First-principles data

At the r2SCAN+U+rVV10 level, rubidium manganese indium bromide (Rb₃MnIn₃Br₈) in R3̄m, No. 166 shows a hole effective mass m_h* in the (001) plane of 1.3 m₀ and a hole effective mass along [001] of 7.6 m₀.
According to r2SCAN+rVV10, C₁₀H₁₀O₂S₂ in C2/c, No. 15 has a hole effective mass at 15° from the a axis of 6.0 m₀, a b-axis hole effective mass of 16 m₀ and a m_h* (15° from c*) of 25 m₀.
At the r2SCAN+rVV10 level, indium gallium telluride (InGaTe₃) in Cc, No. 9 shows a m_h* (4° from c*) of 0.16 m₀, a b-axis hole effective mass of 1.2 m₀ and a hole effective mass at 4° from the a axis of 1.7 m₀.
According to r2SCAN+U, manganese vanadium fluoride (MnVF₆) in P1̄, No. 2 has a hole eff. mass (18° from [11̄1̄]) of 4.4 m₀, a hole eff. mass (22° from [111̄]) of 5.9 m₀ and a hole eff. mass (2° from [11̄1]) of 7.2 m₀.